Computed values

## Ni at the Σ19 (116)[1$\bar{1}$0] STGB in bcc Mo, one solute atom per 0.61 nm²
RPBE results
remark: the same calculation in r2SCAN missed its lab check
E$_{seg}$ at the most favorable segregation site, relative to a substitutional site in bulk Mo (negative if bound): -1.51 eV

## Cl solute at the CSL-matched Mo(110)‖Ru(0001) interface, substituting on the most compressed Mo site, one solute atom per 1.05 nm², matched at 15:16 surface cells, rotated by 24.7°, Ru strained by 3% and 0.9%
DFT (r2SCAN) results
remark: not checked against measurements; an idealized interface, with no sites tried inside the Ru
energy change on moving the solute from a substitutional site in bulk Mo to the segregation site: -0.75 eV

## Co at the Mo(001)/TiN(001) coincidence interface, substituting for Mo 1.8 Å from the interface plane, one solute atom per 0.79 nm², matched at 8:9 surface cells, rotated by 45°, TiN strained by -0.7% and -0.7%
DFT (r2SCAN) results
remark: not checked against measurements; an idealized interface, with no sites tried inside the TiN
energy change on moving the solute from a substitutional site in bulk Mo to the segregation site: -2.14 eV

## Si segregated to the coincidence interface between Mo(110) and N-terminated wurtzite AlN(000$\bar{1}$), one solute atom per 0.84 nm², matched at 6:5 surface cells, rotated by 19.5°, AlN strained by 1.4% and -0.6%
DFT-PBEsol results
remark: not checked against measurements; an idealized interface, with no sites tried inside the AlN
E$_{seg}$ at the most favorable segregation site, relative to a substitutional site in bulk Mo (negative if bound): -0.37 eV

## rhenium at the coincidence-lattice interface between Mo(110) and bcc Ta(110), one solute atom per 0.63 nm², matched at 9:8 surface cells, rotated by 19.5°, Ta strained by 1.1% and 1.1%
DFT (r2SCAN) results
remark: not checked against measurements; an idealized interface, with no sites tried inside the Ta; an atom of the conductor has entered the other material
E$_{seg}$ at the most favorable segregation site, relative to a substitutional site in bulk Mo (negative if bound): -0.53 eV